Calculated properties

* HgI2Cl (space group P1), Se_I (site 3 of 4), 1 in 16: HISS theoretical gap between filled and empty levels 1.838 eV, net spin moment of the cell 1 μB, largest spin moment on one atom 0.485 μB
* V3Rh2 intermetallic (space group I4/mmm), (101)-oriented surface, 8.6 Å film: PBEsol work function 4.44 eV